Calculated properties

Compound; Case; Theory; Remark; Bulk-referenced electron affinity (average of the two surfaces) [eV]
freestanding HfO₂ membrane with (011) faces and 7 cation layers, derived from the antipolar orthorhombic Pbca polymorph; indexing cell: 10.0 × 5.2 × 5.0 Å, adsorbates: none; one-shot HSE06 on r²SCAN+rVV10 orbitals and geometries; "not checked against measurements; the k-mesh can miss a band edge"; 1.73